crystal; symmetry; system; theory; D(E) averaged from about 0.4 eV below to about 0.4 eV above EF [states/eV per atom]
tantalum(IV) selenide (TaSe₂); #187; sheared by +1.8% between the [11̄00] and [0001] axes; r²SCAN-L; 0.662